First-principles data

trigonal Ca₃Al₃SbSi₂O₁₄ in P321; r2SCAN; modulus of elasticity in shear: 50 GPa; Young's modulus of elasticity: 131 GPa
trigonal Bi₂Mg₄O₉ in P3̄c1; r2SCAN; modulus of elasticity in shear: 77 GPa; Young's modulus of elasticity: 195 GPa
tetragonal NaAlS₂ in I4̄2d; r2SCAN; modulus of elasticity in shear: 14 GPa; Young's modulus of elasticity: 38 GPa
tetragonal Na₆CeO₅ in I4mm; r2SCAN; modulus of elasticity in shear: 34 GPa; Young's modulus of elasticity: 86 GPa
rhombohedral ordered Zr₀.₇₅Ti₀.₂₅N in R3̄m; PBEsol; modulus of elasticity in shear: 166.4 GPa; Young's modulus of elasticity: 415 GPa
rhombohedral Ti₃Ir₃Al₂ in R3m; r2SCAN; modulus of elasticity in shear: 117 GPa; Young's modulus of elasticity: 296 GPa
triclinic La₃CoCu in P1̄; r2SCAN; modulus of elasticity in shear: 10 GPa; Young's modulus of elasticity: 27 GPa
tetragonal Ag₃Cl₂F in I4/mmm; r2SCAN; modulus of elasticity in shear: 5 GPa; Young's modulus of elasticity: 13 GPa
Sc4AgAl3 in Pmmm; r2SCAN; modulus of elasticity in shear: 40 GPa; Young's modulus of elasticity: 103 GPa
tetragonal V₈N in P4₂/mnm; r2SCAN; modulus of elasticity in shear: 66 GPa; Young's modulus of elasticity: 180 GPa
Zr3Co8Cu in R3m; r2SCAN; modulus of elasticity in shear: 38 GPa; Young's modulus of elasticity: 106 GPa
2H-MoS₂; r2SCAN+rVV10; modulus of elasticity in shear: 33 GPa; Young's modulus of elasticity: 83 GPa; vs observed: Young's modulus 330 GPa (suspended thin sheets, average)